Task: estimate the Stillinger-Weber (force field) result for CdHgSe<sub>4</sub>Zn<sub>2</sub> [P3m1, #156] ((0001) in-plane biaxial strain of +3%).
Answer: strain energy per atom 16.41 meV per atom and ⟨σ<sub>∥</sub>⟩ (tension positive) 3.396 GPa

Q: What does SevenNet-0 (machine-learned potential) give for tetrataenite (FeNi) (+0.8% uniaxial strain parallel to [001])?
A: The lowest zone-center optical phonon frequency (negative if imaginary) is 169.9 1/cm.

Task: estimate the GGA-PBE result for Al<sub>2</sub>HfO<sub>6</sub>Pb [R32, #155].
Answer: mass per unit volume 8.250 g/cm³, average distance from each atom to its closest neighbor 1.992 Å, lattice constant a 5.350 Å, cell parameter along the c axis 13.05 Å and avg. NN distance at the Pb site (12 neighbors) 2.706 Å

Q: What does WC give for α-B [R-3m] (+1.2% shear strain between [1-100] and [0001])?
A: The direction-averaged hole mass m<sub>h</sub> (harmonic mean) is 0.281 m₀.
Experiment gives unstrained B (β-rhombohedral, R-3m) a hole mass of 1.8 m_e.

Task: estimate the DFT-LDA result for GeS<sub>2</sub>Se<sub>2</sub>Si [C2, #5] (+1% uniaxial strain parallel to [001]).
Answer: lattice constant a 7.847 Å, unit-cell edge length b 9.065 Å, cell parameter along the c axis 5.486 Å, mass per unit volume 3.824 g/cm³, average distance from each atom to its closest neighbor 2.197 Å and shortest Ge nearest-neighbour distance 2.241 Å

Task: estimate the PET-OMAD-S (machine-learned potential) result for In<sub>4</sub>PSb<sub>3</sub> [Cm, #8].
Answer: lowest zone-center optical phonon frequency (negative if imaginary) 29.12 1/cm

Task: estimate the GGA-PBE result for Co<sub>2</sub>NiSi<sub>3</sub>Ti<sub>3</sub> [Amm2, #38].
Answer: lattice constant a 3.703 Å, unit-cell edge length b 10.44 Å, cell parameter along the c axis 6.075 Å, mass per unit volume 5.718 g/cm³, average distance from each atom to its closest neighbor 2.415 Å and shortest Ti nearest-neighbour distance 2.571 Å

Task: estimate the r²SCAN result for CoMnNi<sub>6</sub> [R-3m, #166].
Answer: net magnetic moment μ 1.17 μ_B/atom